Simulation summary

[PET-OMat-S (machine-learned potential)] ordered Sr2Mo0.5W0.5CrO6 [I4/mmm] (remark: not the ground state): elastic Debye temperature = 535.8 K
[r2SCAN+D3(BJ)-ATM] TiAgAl2 [P4/mmm]: elastic Debye temperature = 424.3 K
[PET-OMat-S (machine-learned potential)] ordered Cd0.5Mg0.5Se0.375Te0.625 [Pm]: elastic Debye temperature = 180.8 K
[SevenNet-l3i5 (machine-learned potential)] ordered Hf0.5Zr0.5Si0.5Ge0.5O4 [I-4m2]: elastic Debye temperature = 562.0 K
[PET-OMAD-S (machine-learned potential)] Ti4CN3 [Pm-3m]: elastic Debye temperature = 905.9 K
[SevenNet-0 (machine-learned potential)] Hf2Ti2NbC5 (hafnium titanium niobium carbide) [Imm2]: elastic Debye temperature = 598.9 K
[PBEsol] ScIn2AlN4 [Cm]: elastic Debye temperature = 451.8 K
[PET-OMAD-S (machine-learned potential)] ordered In0.5Ga0.5N [Cm]: elastic Debye temperature = 458.7 K
[PBE] Ca6SiCO2 [Fm-3m]: elastic Debye temperature = 533.6 K
[PBEsol] MgCdCaO3 (magnesium cadmium calcium oxide) [C2/m]: elastic Debye temperature = 381.6 K
[PET-OMAD-S (machine-learned potential)] Au3AgCu2Sn2 intermetallic [Pm]: elastic Debye temperature = 162.9 K
[PBEsol] Zn3SeTe2 [P3m1]: elastic Debye temperature = 236.1 K
[PBE] Zn4HfSnO8 (zinc hafnium tin oxide) [F-43m]: elastic Debye temperature = 385.1 K
[PBE] NaScSTe [R3m]: elastic Debye temperature = 293.3 K
[PBE] CsRbAgInCl6 [F-43m]: elastic Debye temperature = 167.6 K
[PET-OMat-S (machine-learned potential)] LiCo3Fe3Si3Ge [R3m]: elastic Debye temperature = 507.6 K
[MACE-MPA-0 (machine-learned potential)] Al3As2Sb [Imm2]: elastic Debye temperature = 318.2 K
[PET-OMAD-S (machine-learned potential)] CsPbBr2Cl [P4/mmm]: elastic Debye temperature = 128.0 K
[PET-OMAD-S (machine-learned potential)] ordered Sn0.25Ge0.75 [P-4m2]: elastic Debye temperature = 257.5 K
[PBE+D3] CuAu-ordered Al0.5In0.5As [P-4m2]: elastic Debye temperature = 294.7 K
[PBE] VW2N3 (vanadium tungsten nitride) [Amm2]: elastic Debye temperature = 611.5 K
[PET-OMat-S (machine-learned potential)] Mn2Fe3Co3 intermetallic [R-3m]: elastic Debye temperature = 473.6 K
[PBEsol] TiNb2N3 (titanium niobium nitride) [Cmcm]: elastic Debye temperature = 769.2 K
[r²SCAN] Zr4C3N [Pm-3m]: elastic Debye temperature = 735.6 K